Compound	Space group	Theory	Remark	Volume [Å³ per atom]
intermetallic PdCo$_2$	Immm, no. 71	vdW-DF2	doubtful: it relaxed to a cell whose proportions differ from the given one's by over 8%	13.9
K2OsI5Br	I4mm	DFT-PBE	-	39.7